DFT results

Calculations on CH2C(OH)CHCO adsorbed on the Pt (111) facet with rev-vdW-DF2 (remark: this method missed its lab check on binding energies) yield a ΔG of adsorption at 200 °C and a pressure of 10 Pa, harmonic adsorbate model of -1.40 eV, a ΔG of adsorption at 300 °C and a pressure of 10 Pa, harmonic adsorbate model of -1.09 eV and a ΔG of adsorption at 400 °C and a pressure of 10 Pa, harmonic adsorbate model of -0.78 eV.

Calculations on the reaction Mo(CO)6 → Mo(CO)5* + CO on amorphous SiO2 with a methylated surface, used as a model of SiOCH, having 2.8 Si-CH3 and 1.4 OH per square nanometer (lateral cell area 1.45 nm², under 10 Pa of gas) with transition-state theory on ωB97M-V//r²SCAN+rVV10 (remark: r2SCAN+rVV10 missed its lab check on sticking probabilities; one patch of a glass that a learned potential made; the slab may have a lower form) yield a log₁₀ of the net reaction rate per surface site (s⁻¹) at 150 °C, side reactions ignored of -7.7, a log₁₀ of the net reaction rate per surface site (s⁻¹) at 250 °C, side reactions ignored of -6.1, a log₁₀ of the net reaction rate per surface site (s⁻¹) at 350 °C, side reactions ignored of -5.0 and a log₁₀ of the net reaction rate per surface site (s⁻¹) at 450 °C, side reactions ignored of -4.2.

With PBE0-D3(BJ), we obtain for gaseous [Zr(OH)4]2 a shortest Zr–O bond distance between the central atom and a ligand of 1.935 Å, a max. Zr-O bond length (central atom to ligand) of 2.176 Å, a partial charge on the central Zr from IAO population analysis of 1.70 e, a q_Bader(Zr), central atom of 2.72 e and a central atom–central atom distance of 3.589 Å.

Calculations on an isolated pair of neutral Ir and Pb atoms (lowest electronic state found, classical scattering by the repulsive part of the potential, by centre-of-mass energy) with scalar-relativistic LDA (remark: not checked against measurements) yield a transport cross section at 100 eV of 5.94 Å², a transport cross section at 300 eV of 4.00 Å², a transport cross section at 1000 eV of 2.37 Å² and a transport cross section at 3000 eV of 1.37 Å².

Calculations on t-ZrO2:Sc (P42/nmc) with 12.5% Sc on the cation sublattice and 3.12% charge-compensating V_O on the O sublattice (zero external stress, random alloy modelled by one Zr28Sc4O62 SQS) with r²SCAN+rVV10 yield a theoretical density of 5.829 g cm⁻³ and an effective frequency of the polar phonons of 235 cm-1.

Calculations on the aqueous-phase reaction of HF, aided by H3O⁺, with the silicon nitride model compound Si(NHSiH3)2F-NHSiH3 to break the Si–N bond (with 3 extra water molecules treated explicitly, 1 mol L⁻¹ preassembled etchant, via an associative pathway) with ωB97M-V/SMD//B3LYP-D4 (remark: this method missed its lab check; ωB97M-V's Si-N barriers are far below those from measured etch rates) yield a ΔG‡ component at 25 °C from the electronic energy in vacuum of 47.6 kJ mol⁻¹, a contribution of implicit solvation to the free energy of activation at 25 °C of 2.9 kJ mol⁻¹, a zero-point component ΔE_ZPE of the Gibbs activation energy at 25 °C of -9.8 kJ mol⁻¹, a thermal enthalpy component of the free energy barrier at 25 °C of 2.5 kJ mol⁻¹ and a −TΔS‡ at 25 °C of -7.0 kJ mol⁻¹.

With DFT-PBEsol, we obtain for SnO2 (rutile) (stress-free, space group P42/mnm, the ideal rutile cell's axes a ≤ b) (remark: the same calculation in r2SCAN+rVV10 missed its lab check; the gap is narrow, which makes responses unsure) a soft-mode fraction of the ionic dielectric constant along a of 0.67, a Δε_soft/ε_ion along b of 0.67 and a fractional soft-mode contribution to ε_ion along c of 1.

Calculations on Mg on Si's site in zinc-blende GeSi (F-43m) with DFT-r2SCAN (remark: the spin is unsure) yield a number of unpaired spins in charge state -1 of 1, a number of unpaired spins in charge state -2 of 0.0 and a Mg local moment for q = -1 (PAW sphere) of 0.03 Bohr magnetons.